{"compound": "Si(111) with one H bonded to every outermost Si atom", "system": "etch step (*Si)SiF3 + H2O(g) → *SiH + SiF3(OH)(g) (H2O breaking the last Si-Si back bond; once the site has reacted with 2 HF), periodic surface cell, 1.15 nm² in area", "method": "HSE06-D3(BJ)//r²SCAN+rVV10", "remark": "r2SCAN+rVV10 missed its lab check on barriers; a lower path may exist", "activation barrier (from the adsorbed state) [eV]": 1.60, "transition-state energy (relative to the separated reactants) [eV]": 1.41, "reverse barrier (from the adsorbed products) [eV]": 3.03}
{"compound": "amorphous SiO2 slab with an areal density of 4.1 OH per nm²", "system": "etch step (*O)3Si(OH) + HCl(g) → (*O)3SiCl + H2O(g) (HCl replacing OH), one Si at the site coordinated before the step to O at 1.59, 1.61, 1.64 and 1.65 Å, 1.45 nm² simulation cell", "method": "RPBE//r²SCAN+rVV10", "remark": "r2SCAN+rVV10 missed its lab check on barriers; a lower path may exist; one patch of a glass that a learned potential made; one site of one small amorphous model; the surface is metastable, as it has a lower form", "activation barrier (from the adsorbed state) [eV]": 1.57, "transition-state energy (relative to the separated reactants) [eV]": 1.40, "reverse barrier (from the adsorbed products) [eV]": 0.97}
{"compound": "OH/H-terminated Si0.5Ge0.5(100) (OH on Si and H on Ge in each dimer, alternating sides of the row)", "system": "etch step (*Ge)(*GeH)(*Si)Si(OH) + HF(g) + HF(g) → (*Ge)(*Si)SiF(OH) + *GeH2 + HF(g) (HF breaking the Si-Ge dimer bond, with a second HF as the proton's relay), Si site with initial bond lengths Si–O 1.66 Å, Si–Si 2.36 Å, Si–Ge 2.40 and 2.46 Å, cleavage of the 2.46 Å bond, 1.22 nm² surface cell", "method": "r²SCAN+rVV10", "remark": "this method missed its lab check on barriers; one random arrangement of the alloy", "activation barrier (from the adsorbed state) [eV]": 1.31, "transition-state energy (relative to the separated reactants) [eV]": 0.08, "reverse barrier (from the adsorbed products) [eV]": 2.07}
{"compound": "amorphous Si3N4 with 4.3×10¹⁴ cm⁻² NH2 and 4.3×10¹⁴ cm⁻² NH", "system": "reaction C6H5S* + H* → PhSH at a full inhibitor layer of benzenethiol (bound by PhSH + NH2* → C6H5S* + NH3; 3.4 per nm²), 1.16 nm² of surface per supercell", "method": "ωB97M-V//r²SCAN+rVV10", "remark": "r2SCAN+rVV10 missed its lab check on layers' densities and losses; from a constrained structure, not a true saddle; its edge-sharing tetrahedra may be unusually reactive; one patch of a glass that a learned potential made; the slab has a lower form", "activation barrier [eV]": 2.97}
{"compound": "fluorinated m-HfO2(-111) with 18.3 F/nm²", "system": "ligand transfer F* + SiCl4 → Cl* + SiFCl3, which hands Cl to a top Hf atom (originally bonded to 5 F and 3 O; already with 1 Cl in place of as many F), periodic surface cell, 1.31 nm² in area", "method": "rev-vdW-DF2//r²SCAN+rVV10", "remark": "r2SCAN+rVV10 missed its lab check on barriers; a higher saddle may lie on the way; the starting surface has a lower form; the surface is metastable, as it has a lower form", "activation barrier (from the adsorbed state) [eV]": 1.34, "transition-state energy (relative to the separated reactants) [eV]": 0.99, "reverse barrier (from the adsorbed products) [eV]": 0.47, "overall barrier (largest rise from any state to a later one, desorption included) [eV]": 1.52}